Calculated properties

LDA predicts that NiGeN2 [P63/mmc] (remark: doubtful: it includes the strain energy of another functional's geometry) has a formation energy from the elements of 0.27 eV/atom.

B3LYP gives Ga4AsPSb2 [I-4] (+0.5% uniaxial deformation along [100]) a mean atomic volume of 26.2 A^3/atom.